DFT results

Compound, Space group, Method, Calculated VBM–CBM gap [eV]
SrBiO3, "R3, rhombohedral", r2SCAN, 2.34
MgCaO2, "R-3m, rhombohedral", EV93, 4.77